Relaxed structures from a DFT study of Cr on Al's site in LaAlO3 (R-3c)

They can include metastable forms and reference structures, such as a clean host or a free molecule. Learned potentials proposed many of the starting structures, and made any amorphous part.

A periodic cell (Al31CrLa32O96, net moment 3 μB), relaxed in HSE06:
160
Lattice="0 0 -13.1112 0 -12.3987 4.3704 -10.7376 6.1994 4.3704" pbc="T T T"
O -0.201 -4.664 -9.821
O -3.929 -2.489 -9.829
O -1.245 -2.163 -9.842
O -2.867 -0.001 -9.831
La -0.014 0.005 -9.833
Al -0.012 -3.109 -8.731
Al -2.684 1.55 -8.741
O -2.49 -6.198 -7.65
O -6.803 0.594 -7.657
O -4.12 0.935 -7.65
O -7.829 3.063 -7.676
O -9.543 5.249 -7.671
O -1.437 -8.687 -7.649
O -4.12 -8.358 -7.645
La -0.001 -6.203 -7.646
O -4.127 -4.044 -7.646
O -1.447 -3.703 -7.648
O -5.176 -1.556 -7.643
La -2.686 -1.547 -7.647
O -1.436 0.616 -7.647
O -9.49 0.939 -7.644
Al -0.001 -9.296 -6.555
Al -2.684 -4.65 -6.556
Al -5.368 -0.003 -6.557
Cr -8.053 4.65 -6.556
O -1.249 -10.234 -5.461
O -3.933 -9.915 -5.465
O -5.557 -7.754 -5.459
La -2.683 -7.752 -5.465
O -0.193 -7.743 -5.468
O -9.295 -5.588 -5.459
O -3.922 -5.596 -5.464
O -6.601 -5.254 -5.484
O -1.242 -5.255 -5.466
O -8.236 -3.101 -5.461
La -5.368 -3.096 -5.466
O -2.879 -3.101 -5.461
O -6.617 -0.935 -5.461
O -1.249 -0.941 -5.466
O -9.302 -0.617 -5.466
O -3.932 -0.612 -5.463
La -8.05 1.534 -5.462
O -5.556 1.55 -5.467
La -2.681 1.546 -5.46
O -9.313 3.66 -5.436
Al -5.357 -6.19 -4.381
Al 0 -6.199 -4.37
Al -8.053 -1.55 -4.37
Al -2.684 -1.55 -4.371
La -5.355 -9.304 -3.279
O -2.502 -9.298 -3.28
La -0.003 -9.297 -3.275
O -4.124 -7.136 -3.27
O -6.793 -6.759 -3.305
O -1.44 -6.81 -3.282
O -10.551 -4.65 -3.274
La -8.056 -4.634 -3.279
O -5.168 -4.635 -3.29
La -2.68 -4.648 -3.281
O -6.805 -2.482 -3.276
O -1.437 -2.493 -3.284
O -9.489 -2.164 -3.28
O -4.119 -2.152 -3.273
O -7.87 0.001 -3.28
La -5.371 -0.003 -3.276
O -2.489 0.001 -3.28
O -9.505 2.154 -3.257
O -4.125 2.151 -3.273
O -6.811 2.488 -3.282
La -8.054 4.65 -3.275
O -10.549 4.655 -3.282
Al 0 -12.397 -2.184
Al -2.682 -7.75 -2.184
Al -5.367 -3.098 -2.186
Al -0.001 -3.099 -2.187
Al -8.055 1.549 -2.184
Al -2.684 1.55 -2.185
O -0.192 -10.854 -1.083
O -3.912 -8.694 -1.08
O -1.237 -8.36 -1.102
O -6.564 -8.349 -1.071
O -8.277 -6.163 -1.065
La -5.357 -6.19 -1.092
O -2.866 -6.2 -1.091
La -0.003 -6.199 -1.094
O -6.616 -4.039 -1.097
O -1.248 -4.035 -1.09
O -9.304 -3.693 -1.085
O -3.933 -3.716 -1.094
O -5.556 -1.552 -1.088
La -2.688 -1.552 -1.095
La -8.052 -1.545 -1.09
O -0.201 -1.543 -1.109
O -9.294 0.609 -1.082
O -3.926 0.604 -1.091
O -6.612 0.936 -1.1
La -10.736 3.101 -1.092
O -8.236 3.099 -1.091
La -5.371 3.1 -1.092
Al -5.355 -9.305 0.01
Al 0 -9.299 0
Al -8.056 -4.635 0.01
Al -2.684 -4.65 0
Al -5.369 0 0
Al -0.014 0.005 -0.01
Al -8.053 4.649 0
O -1.443 -9.903 1.091
O -5.168 -7.756 1.109
La -2.681 -7.747 1.095
O -6.804 -5.59 1.093
O -1.436 -5.583 1.094
O -4.121 -5.264 1.09
O -9.492 -5.245 1.109
O -7.855 -3.095 1.093
La -5.366 -3.1 1.094
O -2.503 -3.099 1.091
La -0.012 -3.109 1.092
O -9.495 -0.944 1.095
O -4.132 -0.939 1.102
O -6.811 -0.604 1.091
O -1.457 -0.605 1.08
O -10.55 1.548 1.096
La -8.054 1.552 1.091
O -5.177 1.555 1.082
La -2.688 1.553 1.09
O -6.805 3.716 1.095
O -9.489 4.035 1.091
La -10.736 6.199 1.091
Al -5.367 -6.2 2.186
Al -0.002 -6.202 2.186
Al -8.053 -1.55 2.185
Al -2.687 -1.549 2.184
Al -5.369 3.098 2.184
O -1.244 -11.45 3.272
O -2.88 -9.3 3.279
O -6.618 -7.135 3.279
O -1.25 -7.147 3.273
O -9.301 -6.816 3.275
O -3.932 -6.806 3.284
La -8.053 -4.652 3.279
La -2.689 -4.651 3.281
O -5.556 -4.647 3.275
O -9.295 -2.496 3.279
O -6.612 -2.156 3.275
O -8.251 -0.005 3.277
La -5.365 -0.002 3.275
O -6.615 2.145 3.261
O -9.302 2.49 3.278
La -8.053 4.649 3.275
Al -2.685 -7.749 4.371
Al -5.369 -3.1 4.37
Al -8.051 1.535 4.36
O -7.87 -6.199 5.461
La -5.371 -6.2 5.462
O -9.494 -4.036 5.47
O -6.813 -3.708 5.453
La -8.055 -1.554 5.46
O -10.55 -1.548 5.459
Al -8.052 -4.649 6.554
La -10.736 -3.097 7.647

A periodic cell (Al31CrLa32O96, charge +1, net moment 2 μB), relaxed in HSE06:
160
Lattice="0 0 -13.1112 0 -12.3987 4.3704 -10.7376 6.1994 4.3704" pbc="T T T"
O -1.404 -0.579 -12.009
O -0.19 -4.646 -9.839
O -1.255 -2.154 -9.84
La -5.374 0.001 -9.829
O -2.875 -0.002 -9.837
Al -2.685 -7.748 -8.739
Al 0 -3.094 -8.749
O -1.418 -8.683 -7.663
O -4.112 -4.038 -7.663
O -6.789 0.619 -7.665
O -1.421 0.619 -7.662
O -7.864 3.107 -7.652
O -9.503 5.259 -7.685
La -2.712 -10.817 -7.63
O -4.103 -8.372 -7.633
O -2.493 -6.199 -7.647
O -6.793 -3.706 -7.633
O -1.426 -3.711 -7.644
La -2.685 -1.55 -7.644
O -5.169 -1.548 -7.649
O -9.472 0.927 -7.634
O -4.105 0.936 -7.633
La -5.364 3.096 -7.643
Al -2.688 -4.648 -6.558
Al -5.369 0 -6.555
Al 0 0 -6.556
O -1.261 -10.233 -5.482
O -3.945 -9.919 -5.454
O -5.559 -7.75 -5.462
La -2.691 -7.741 -5.456
O -0.204 -7.743 -5.456
O -3.953 -5.581 -5.475
O -6.646 -5.269 -5.45
La -10.734 -3.056 -5.463
La -5.367 -3.099 -5.467
O -2.884 -3.096 -5.471
La -0.001 -3.105 -5.469
O -6.634 -0.941 -5.484
O -1.26 -0.934 -5.476
La -8.055 1.547 -5.46
O -5.57 1.548 -5.461
La -2.687 1.551 -5.468
O -9.316 3.723 -5.492
La -0.002 -12.386 -5.425
O -1.264 -5.261 -5.45
O -8.256 -3.114 -5.449
O -9.321 -0.625 -5.449
O -3.946 -0.612 -5.443
Al -2.684 -10.847 -4.37
Al -5.377 -6.199 -4.37
Al 0 -6.199 -4.37
Al -2.684 -1.553 -4.372
Al -8.053 -1.546 -4.368
Al -5.369 3.1 -4.37
O -2.492 -9.295 -3.282
O -4.116 -7.13 -3.286
O -6.813 -6.814 -3.271
O -1.425 -6.811 -3.258
La -2.689 -4.656 -3.283
O -10.505 -4.632 -3.268
La -8.021 -4.626 -3.259
O -5.19 -4.648 -3.281
O -6.788 -2.472 -3.287
O -1.422 -2.496 -3.302
O -9.474 -2.151 -3.253
O -4.103 -2.168 -3.261
La -10.736 0.01 -3.272
O -7.856 0.01 -3.289
La -5.374 -0.002 -3.284
O -2.479 -0.003 -3.266
O -9.475 2.174 -3.295
O -4.112 2.162 -3.292
O -6.792 2.493 -3.262
La -8.05 4.648 -3.273
O -10.546 4.655 -3.286
Al -8.036 -7.756 -2.173
Al -2.687 -7.751 -2.182
Al -10.736 -3.079 -2.171
Al -5.369 -3.1 -2.185
Al -0.002 -3.121 -2.2
Al -8.05 1.552 -2.188
Al -2.701 1.557 -2.198
O -0.192 -10.855 -1.084
O -3.946 -8.692 -1.108
O -6.626 -8.361 -1.078
O -1.262 -8.374 -1.075
O -8.259 -6.196 -1.105
La -5.364 -6.198 -1.087
O -2.882 -6.21 -1.081
La -0.002 -6.21 -1.098
O -6.635 -4.031 -1.109
O -1.264 -4.049 -1.118
O -9.316 -3.703 -1.068
O -3.95 -3.728 -1.083
O -5.548 -1.552 -1.089
La -2.717 -1.573 -1.111
O -0.233 -1.567 -1.102
La -8.049 -1.544 -1.087
O -9.313 0.612 -1.113
O -3.925 0.615 -1.099
O -6.622 0.931 -1.085
O -8.246 3.096 -1.088
La -5.374 3.103 -1.097
Al 0 -9.305 0.008
Al -2.684 -4.653 -0.002
Al -8.054 -4.646 0.002
Al -5.361 0 0
Cr 0 0 0
Al -8.053 4.648 -0.001
O -1.422 -9.922 1.122
O -5.168 -7.747 1.091
La -2.682 -7.746 1.09
O -6.792 -5.587 1.073
O -1.417 -5.574 1.079
O -9.478 -5.265 1.106
O -4.103 -5.259 1.113
La -10.736 -3.094 1.099
O -7.854 -3.103 1.101
La -5.37 -3.1 1.097
O -2.482 -3.085 1.078
La -0.004 -3.143 1.092
O -9.474 -0.938 1.08
O -4.092 -0.93 1.08
O -6.785 -0.618 1.105
O -10.534 1.544 1.086
La -8.047 1.542 1.086
O -5.179 1.551 1.092
O -6.793 3.72 1.084
O -9.477 4.034 1.111
La -10.736 6.187 1.055
Al -5.369 -6.199 2.185
Al 0 -6.199 2.185
Al -8.05 -1.552 2.188
Al -2.7 -1.561 2.198
Al -5.369 3.1 2.185
O -1.234 -11.458 3.315
O -2.873 -9.306 3.282
O -6.633 -7.136 3.262
O -1.266 -7.127 3.263
O -9.317 -6.819 3.292
O -3.949 -6.818 3.295
O -5.569 -4.651 3.279
La -2.688 -4.658 3.283
La -8.053 -4.649 3.273
O -9.312 -2.488 3.274
O -3.944 -2.493 3.263
O -6.626 -2.162 3.293
O -8.245 0 3.277
O -6.635 2.173 3.263
O -9.32 2.484 3.293
La -8.026 4.617 3.26
Al -5.369 -3.1 4.37
Al -8.053 1.548 4.369
O -7.863 -6.197 5.467
La -5.364 -6.201 5.459
O -9.482 -4.045 5.47
O -10.548 -1.554 5.468
La -8.049 -1.541 5.458
Al -8.038 -4.639 6.543
O -9.334 -5.62 7.638

A periodic cell (Al31CrLa32O96, charge +2, net moment 1 μB), relaxed in HSE06:
160
Lattice="0 0 -13.1112 0 -12.3987 4.3704 -10.7376 6.1994 4.3704" pbc="T T T"
O -1.35 -0.573 -12.078
O -0.174 -4.637 -9.85
O -1.241 -2.139 -9.862
O -2.843 0.007 -9.877
La -0.006 -9.232 -9.848
La -2.687 -4.665 -9.823
La -5.374 0.005 -9.828
O -6.633 2.193 -9.833
O -1.416 -8.698 -7.669
O -4.118 -4.045 -7.659
O -1.435 -3.718 -7.666
O -6.789 0.612 -7.668
O -1.422 0.615 -7.665
O -4.104 0.915 -7.659
O -9.517 5.245 -7.69
O -2.503 -6.212 -7.632
O -5.177 -1.56 -7.638
La -2.688 -1.55 -7.637
O -9.47 0.909 -7.645
O -7.873 3.096 -7.636
La -5.358 3.091 -7.639
Al -2.689 -4.648 -6.559
Al -5.368 -0.005 -6.559
Al 0 0 -6.556
Al -0.002 -9.269 -6.534
O -1.247 -10.231 -5.484
O -3.938 -9.92 -5.463
O -5.542 -7.742 -5.473
La -2.693 -7.735 -5.452
O -0.193 -7.735 -5.468
O -3.954 -5.565 -5.46
O -1.259 -5.256 -5.455
O -8.258 -3.13 -5.453
La -5.361 -3.098 -5.468
O -2.869 -3.088 -5.479
La 0 -3.107 -5.473
O -6.636 -0.937 -5.473
O -1.256 -0.921 -5.461
O -9.322 -0.633 -5.451
La -8.052 1.542 -5.455
O -5.556 1.554 -5.479
O -9.305 3.733 -5.474
O -6.664 -5.272 -5.445
O -3.943 -0.611 -5.447
Al -2.678 -10.849 -4.379
Al -5.377 -6.2 -4.368
Al 0 -6.199 -4.37
Al -8.058 -1.555 -4.369
Al -2.686 -1.551 -4.373
Al -10.735 3.105 -4.378
Al -5.369 3.1 -4.37
O -2.501 -9.304 -3.279
La 0 -9.291 -3.267
O -4.12 -7.131 -3.281
O -6.82 -6.83 -3.286
O -1.43 -6.821 -3.275
O -10.522 -4.697 -3.276
O -5.209 -4.655 -3.27
La -2.691 -4.658 -3.285
O -6.793 -2.475 -3.283
O -1.424 -2.487 -3.284
O -9.486 -2.187 -3.272
O -4.106 -2.18 -3.273
La -10.735 0.009 -3.27
O -7.877 -0.005 -3.277
La -5.383 -0.001 -3.289
O -2.493 -0.008 -3.253
La -0.013 -0.01 -3.344
O -9.484 2.17 -3.286
O -4.123 2.158 -3.292
O -6.801 2.477 -3.278
O -10.556 4.649 -3.277
La -8.047 4.644 -3.268
La -7.996 -4.623 -3.24
Al -8.026 -7.762 -2.165
Al -2.684 -7.749 -2.184
Al -5.369 -3.1 -2.185
Al -8.054 1.55 -2.186
Al -2.712 1.563 -2.206
La -2.691 -10.843 -1.102
O -0.181 -10.848 -1.094
O -3.937 -8.677 -1.092
O -6.614 -8.358 -1.079
O -1.253 -8.37 -1.084
O -8.244 -6.191 -1.117
La -5.355 -6.199 -1.082
O -2.861 -6.194 -1.094
La -0.003 -6.209 -1.101
O -6.631 -4.02 -1.097
O -1.251 -4.012 -1.098
O -9.314 -3.712 -1.086
O -3.945 -3.725 -1.087
La -2.741 -1.576 -1.13
La -8.047 -1.542 -1.085
O -5.529 -1.544 -1.1
O -0.216 -1.503 -1.094
O -9.307 0.621 -1.095
O -3.917 0.631 -1.085
O -6.618 0.931 -1.09
O -8.237 3.104 -1.091
La -10.724 -6.19 -1.026
Al -0.002 -9.304 0.007
Al -8.052 -4.648 0.002
Al -2.679 -4.644 -0.002
Al -5.36 0.001 -0.002
Cr 0 0 0
Al -8.059 4.65 0.009
O -1.433 -9.933 1.103
O -5.181 -7.753 1.108
La -2.686 -7.742 1.085
O -6.794 -5.588 1.077
O -1.415 -5.566 1.081
O -9.482 -5.278 1.091
O -4.102 -5.263 1.103
O -7.869 -3.112 1.108
La -5.377 -3.102 1.097
O -2.479 -3.069 1.082
O -9.478 -0.944 1.085
O -4.074 -0.928 1.074
O -6.784 -0.634 1.09
O -10.544 1.536 1.098
La -8.044 1.535 1.082
O -5.196 1.543 1.103
O -6.8 3.721 1.093
O -9.491 4.031 1.113
Al -5.369 -6.195 2.189
Al 0 -6.199 2.185
Al -8.049 -1.552 2.188
Al -2.716 -1.576 2.214
Al -10.736 3.07 2.164
Al -5.369 3.1 2.185
O -1.221 -11.445 3.319
La -5.38 -9.29 3.269
O -2.865 -9.296 3.266
O -6.634 -7.114 3.288
O -1.268 -7.108 3.275
O -9.316 -6.814 3.294
O -3.949 -6.812 3.298
La -8.05 -4.649 3.266
O -5.56 -4.64 3.267
O -9.302 -2.481 3.296
O -3.939 -2.484 3.28
O -6.619 -2.154 3.289
O -8.235 0.012 3.262
O -9.322 2.499 3.299
La -8.001 4.597 3.265
Al -2.687 -7.747 4.37
Al -5.369 -3.1 4.37
Al -8.051 1.547 4.37
La -2.736 -10.797 5.475
O -4.104 -8.393 5.462
O -7.895 -6.206 5.507
La -5.364 -6.205 5.457
O -9.497 -4.06 5.492
O -6.799 -3.715 5.461
O -10.563 -1.563 5.48
La -8.05 -1.534 5.453
La -10.732 3.033 5.477
Al -8.021 -4.624 6.527
O -9.388 -5.626 7.707

A periodic cell (Al31CrLa32O96, charge +2, net moment 1 μB), relaxed in HSE06:
160
Lattice="0 0 -13.1112 0 -12.3987 4.3704 -10.7376 6.1994 4.3704" pbc="T T T"
O -0.172 -4.635 -9.853
O -1.239 -2.138 -9.864
O -2.841 0.008 -9.88
La -0.005 -9.232 -9.848
La -2.687 -4.665 -9.824
O -3.936 -2.482 -9.828
La -5.373 0.005 -9.828
O -6.631 2.195 -9.83
O -1.418 -8.7 -7.668
O -4.12 -4.047 -7.658
O -1.437 -3.72 -7.671
O -6.791 0.611 -7.668
O -1.424 0.614 -7.664
O -4.106 0.913 -7.664
O -9.519 5.244 -7.689
O -2.505 -6.214 -7.631
O -5.179 -1.562 -7.636
La -2.688 -1.551 -7.637
O -7.875 3.094 -7.634
La -5.358 3.09 -7.64
Al -2.689 -4.648 -6.559
Al -5.368 -0.005 -6.56
Al 0 0 -6.556
Al -0.001 -9.269 -6.535
O -1.244 -10.229 -5.481
O -3.935 -9.919 -5.466
O -5.539 -7.74 -5.477
La -2.693 -7.735 -5.453
O -0.191 -7.733 -5.472
O -3.951 -5.563 -5.457
O -1.257 -5.254 -5.457
O -8.256 -3.129 -5.456
La -5.36 -3.098 -5.468
O -2.866 -3.086 -5.482
La 0 -3.107 -5.474
O -6.633 -0.935 -5.47
O -1.253 -0.92 -5.458
O -9.32 -0.632 -5.454
La -8.051 1.542 -5.456
O -5.554 1.555 -5.482
O -9.302 3.735 -5.47
O -6.662 -5.27 -5.447
O -3.941 -0.61 -5.449
Al -2.678 -10.85 -4.38
Al -5.377 -6.2 -4.369
Al 0 -6.2 -4.371
Al -8.058 -1.555 -4.37
Al -2.686 -1.551 -4.373
Al -10.735 3.105 -4.379
Al -5.369 3.099 -4.371
O -2.503 -9.306 -3.277
La 0 -9.292 -3.268
O -4.122 -7.133 -3.28
O -6.823 -6.833 -3.291
O -1.433 -6.823 -3.28
O -10.524 -4.699 -3.274
O -5.211 -4.657 -3.269
La -2.691 -4.658 -3.286
O -6.795 -2.476 -3.283
O -1.426 -2.489 -3.284
O -9.488 -2.189 -3.277
O -4.108 -2.182 -3.278
La -10.735 0.009 -3.27
O -7.879 -0.007 -3.275
La -5.383 -0.001 -3.29
O -2.495 -0.01 -3.252
La -0.013 -0.01 -3.345
O -9.486 2.169 -3.285
O -4.125 2.156 -3.291
O -6.803 2.475 -3.283
O -10.559 4.647 -3.275
La -8.047 4.644 -3.269
La -7.997 -4.623 -3.241
Al -8.026 -7.763 -2.165
Al -2.684 -7.749 -2.185
Al -5.369 -3.1 -2.186
Al -8.053 1.55 -2.187
Al -2.712 1.563 -2.207
La -2.691 -10.843 -1.103
O -0.179 -10.847 -1.097
O -3.934 -8.675 -1.089
O -6.612 -8.356 -1.081
O -1.251 -8.368 -1.087
O -8.242 -6.19 -1.12
La -5.354 -6.198 -1.082
O -2.858 -6.193 -1.097
La -0.002 -6.209 -1.102
O -6.629 -4.018 -1.094
O -1.249 -4.01 -1.095
O -9.311 -3.711 -1.088
O -3.943 -3.724 -1.09
La -2.741 -1.576 -1.131
La -8.046 -1.541 -1.086
O -5.527 -1.543 -1.103
O -0.213 -1.501 -1.098
O -9.305 0.623 -1.092
O -3.915 0.633 -1.081
O -6.616 0.933 -1.092
O -8.235 3.106 -1.095
La -10.724 -6.19 -1.028
Al -0.002 -9.304 0.007
Al -8.052 -4.649 0.001
Al -2.679 -4.644 -0.002
Al -5.36 0 -0.003
Cr 0 0 -0.001
Al -8.059 4.65 0.008
O -1.352 -0.575 1.029
O -1.435 -9.935 1.098
O -5.183 -7.755 1.11
La -2.686 -7.742 1.084
O -6.796 -5.59 1.077
O -1.417 -5.568 1.082
O -9.484 -5.28 1.086
O -4.104 -5.264 1.098
O -7.871 -3.114 1.11
La -5.377 -3.102 1.096
O -2.481 -3.071 1.084
O -9.48 -0.945 1.085
O -4.076 -0.93 1.075
O -6.786 -0.636 1.085
O -10.546 1.534 1.1
La -8.044 1.535 1.081
O -5.198 1.541 1.105
O -6.802 3.719 1.094
O -9.493 4.029 1.109
Al -5.369 -6.195 2.188
Al 0 -6.2 2.184
Al -8.049 -1.552 2.187
Al -2.716 -1.576 2.213
Al -10.736 3.069 2.163
Al -5.369 3.1 2.184
O -1.218 -11.444 3.317
La -5.379 -9.29 3.268
O -2.862 -9.294 3.262
O -6.632 -7.113 3.291
O -1.265 -7.107 3.278
O -9.314 -6.813 3.292
O -3.947 -6.81 3.296
La -8.049 -4.649 3.265
O -5.558 -4.638 3.264
O -9.3 -2.479 3.299
O -6.617 -2.153 3.286
O -8.232 0.014 3.258
O -9.319 2.5 3.296
La -8.001 4.597 3.265
Al -2.687 -7.747 4.37
Al -5.369 -3.1 4.37
Al -8.051 1.547 4.37
La -2.737 -10.797 5.475
O -4.106 -8.395 5.457
O -7.896 -6.208 5.508
La -5.364 -6.205 5.456
O -9.498 -4.062 5.492
O -6.801 -3.717 5.456
O -10.565 -1.565 5.481
La -8.05 -1.534 5.452
O -9.472 0.907 5.461
La -10.732 3.033 5.476
Al -8.021 -4.624 6.526
O -9.385 -5.625 7.71

A periodic cell (Al31CrLa32O96, charge +1, net moment 2 μB), relaxed in HSE06:
160
Lattice="0 0 -13.1112 0 -12.3987 4.3704 -10.7376 6.1994 4.3704" pbc="T T T"
O -1.405 -0.618 -12.003
Al -2.676 -1.55 -10.926
O -0.19 -4.644 -9.836
O -1.242 -2.167 -9.826
O -2.865 0 -9.835
Al -5.366 -3.102 -8.739
Al -0.017 -3.107 -8.729
Al -2.684 1.549 -8.741
O -1.417 -8.689 -7.671
O -4.105 -4.041 -7.666
O -6.787 0.602 -7.675
O -1.416 0.62 -7.667
O -7.818 3.084 -7.661
La -5.336 3.076 -7.667
O -9.455 5.23 -7.661
O -4.105 -8.36 -7.625
O -2.482 -6.2 -7.649
O -6.788 -3.723 -7.628
O -1.425 -3.71 -7.631
O -5.169 -1.559 -7.64
La -2.688 -1.548 -7.643
O -9.468 0.935 -7.63
O -4.101 0.923 -7.636
Al 0 -9.296 -6.554
Al -2.684 -4.65 -6.556
Al -5.369 -0.004 -6.558
Cr -8.053 4.649 -6.556
Al -8.053 -4.656 -6.548
O -1.267 -10.223 -5.477
La -2.68 -7.752 -5.469
O -0.199 -7.741 -5.472
O -3.944 -5.589 -5.481
O -8.245 -3.106 -5.456
La -5.371 -3.098 -5.467
O -2.886 -3.1 -5.463
La -0.003 -3.102 -5.459
O -6.638 -0.927 -5.481
O -1.263 -0.94 -5.487
La -8.049 1.505 -5.464
La -2.683 1.549 -5.459
O -5.573 1.562 -5.476
O -9.289 3.707 -5.504
La -0.032 -12.376 -5.445
O -3.952 -9.92 -5.446
O -5.575 -7.754 -5.449
O -6.633 -5.275 -5.433
O -1.264 -5.259 -5.447
O -9.321 -0.624 -5.448
O -3.952 -0.611 -5.442
Al -5.352 -6.193 -4.384
Al -0.003 -6.197 -4.374
Al -8.053 -1.55 -4.371
Al -2.684 -1.55 -4.371
Al -5.354 3.089 -4.359
O -2.504 -9.299 -3.277
La -0.004 -9.293 -3.273
O -4.126 -7.133 -3.286
O -1.429 -6.817 -3.267
O -10.533 -4.663 -3.267
O -5.178 -4.656 -3.276
La -8.057 -4.606 -3.278
La -2.679 -4.646 -3.283
O -6.785 -2.476 -3.294
O -1.418 -2.485 -3.295
O -9.467 -2.174 -3.261
O -4.102 -2.168 -3.257
La -10.735 -0.003 -3.275
O -7.861 0.005 -3.286
La -5.364 -0.008 -3.274
O -2.482 -0.001 -3.28
La 0 0 -3.283
O -9.472 2.174 -3.309
O -4.107 2.158 -3.295
O -6.795 2.497 -3.281
O -10.531 4.654 -3.293
O -6.817 -6.807 -3.238
Al 0.001 -12.396 -2.184
Al -2.692 -7.75 -2.186
Al -5.368 -3.098 -2.184
Al 0 -3.102 -2.186
Al -2.684 1.549 -2.186
Al -8.053 1.555 -2.194
O -0.2 -10.854 -1.083
O -3.963 -8.681 -1.11
O -1.27 -8.37 -1.079
O -6.651 -8.33 -1.082
O -8.288 -6.184 -1.081
La -5.342 -6.168 -1.075
O -2.876 -6.2 -1.092
La -0.006 -6.208 -1.1
O -6.638 -4.035 -1.112
O -1.262 -4.031 -1.105
O -9.319 -3.703 -1.066
O -3.952 -3.725 -1.077
O -5.562 -1.552 -1.09
La -2.689 -1.552 -1.097
O -0.192 -1.55 -1.087
La -8.055 -1.54 -1.087
O -9.317 0.623 -1.114
O -3.943 0.61 -1.112
O -6.629 0.936 -1.088
O -8.246 3.104 -1.099
La -5.368 3.099 -1.089
Al -0.003 -9.301 0.002
Al -8.055 -4.629 0.014
Al -2.684 -4.65 -0.001
Al -5.365 0.002 -0.003
Al -8.053 4.649 -0.001
O -1.425 -9.91 1.111
La -8.051 -7.737 1.13
O -5.177 -7.75 1.086
La -2.679 -7.748 1.096
O -6.79 -5.583 1.072
O -1.416 -5.575 1.076
O -9.473 -5.252 1.12
O -4.106 -5.268 1.104
O -7.848 -3.092 1.096
La -5.362 -3.091 1.099
O -2.492 -3.1 1.091
La -0.027 -3.132 1.074
O -9.476 -0.936 1.071
O -4.098 -0.93 1.078
O -6.787 -0.61 1.109
O -10.543 1.547 1.094
La -8.052 1.544 1.086
O -5.168 1.555 1.082
La -2.685 1.55 1.088
O -6.791 3.717 1.077
O -9.471 4.031 1.109
Al -5.369 -6.198 2.185
Al 0 -6.201 2.183
Al -8.053 -1.55 2.185
Al -5.369 3.096 2.182
O -6.633 2.151 3.249
La -8.055 4.636 3.24
O -1.262 -11.458 3.293
O -2.886 -9.299 3.278
La -0.004 -9.291 3.273
O -6.634 -7.132 3.26
O -1.266 -7.132 3.256
O -9.315 -6.817 3.292
O -3.95 -6.815 3.294
La -2.69 -4.654 3.282
La -8.054 -4.645 3.284
O -5.562 -4.648 3.275
O -9.319 -2.49 3.261
O -3.939 -2.482 3.266
O -6.63 -2.164 3.299
O -8.258 -0.008 3.273
La -5.365 -0.007 3.272
O -9.316 2.482 3.297
Al -0.015 -12.389 4.357
Al -2.684 -7.75 4.37
Al -8.051 1.528 4.355
O -7.86 -6.204 5.469
La -5.365 -6.198 5.458
O -9.477 -4.037 5.457
La -8.051 -1.56 5.456
O -10.544 -1.549 5.459
O -9.31 -5.597 7.65
